Calculated properties

Task: estimate the PBEsol result for BaAg2As2 (P4/mmm).
Answer: frequency of the lowest Γ-point optical mode (negative values denote imaginary frequencies) 75.69 cm-1

Q: What does PBEsol give for Cs2AuBr (Fm-3m)?
A: The frequency of the lowest Γ-point optical mode (negative values denote imaginary frequencies) is 46.60 cm-1, the average high-frequency dielectric constant is 4.060, the static refractive index n(0) averaged over directions is 2.015 and the birefringence Δn (ne − no) is 0.000.

Task: estimate the r2SCAN+rVV10 result for GeBi2SeTe3 (R3m) (+1.2% biaxial strain in the (11-20) plane).
Answer: frequency of the lowest Γ-point optical mode (negative values denote imaginary frequencies) 28.53 cm-1

Q: What does PBEsol give for ZrPtGe (P21/m)?
A: The frequency of the lowest Γ-point optical mode (negative values denote imaginary frequencies) is 69.19 cm-1.

Q: What does PET-MAD-S 1.6+D3(BJ) (machine-learned potential) give for CuAu-ordered CuAlSe2 (P-4m2) (-1.6% uniaxial strain along [110])?
A: The frequency of the lowest Γ-point optical mode (negative values denote imaginary frequencies) is 70.37 cm-1.

Task: estimate the vdW-DF-cx result for Ti3Sn (Pm-3m).
Answer: frequency of the lowest Γ-point optical mode (negative values denote imaginary frequencies) 164.7 cm-1

Task: estimate the SevenNet-0 (machine-learned potential) result for CaPbHf2O6 (Imm2).
Answer: frequency of the lowest Γ-point optical mode (negative values denote imaginary frequencies) -26.89 cm-1

Task: estimate the HSE06 result for Co2RhAl3 (Cmmm).
Answer: frequency of the lowest Γ-point optical mode (negative values denote imaginary frequencies) 168.6 cm-1